DFT results

[DFT-LDA] Ca₂N, (11-20)-oriented film, about 7 Å thick, with Sr for the outermost Ca: workfunction = 2.3 eV
[v2-sregTM] In₂La₃, (010)-oriented film, about 7 Å thick, with Pb for the outermost In: workfunction = 3.9 eV
[rev-vdW-DF2] Au5Ag2 (C2/c), (001) surface, 11.2 Å film: workfunction = 5.1 eV
[hybrid DFT (HSE06)] rhombohedral Mo₂WV₂ (0001) (R-3m, no. 166), 8.9 Å film: workfunction = 4.0 eV
[DFT (PBEsol)] tetragonal Cu₄PdY₅ (101) (P4/mmm, no. 123), 10.1 Å film: workfunction = 3.5 eV
[r2SCAN+SOC] IrYb, (110)-oriented film, about 12 Å thick, with Co for the outermost Ir (remark: doubtful): workfunction = 2.6 eV
[GAM] triclinic Fe₅Mn₂ (100) (P-1, no. 2), 8.7 Å film: workfunction = 3.9 eV
[hybrid DFT (HSE06)] Sn₄Au₅Cu, (110)-oriented film, about 12 Å thick, with Ag for the outermost Sn: workfunction = 4.4 eV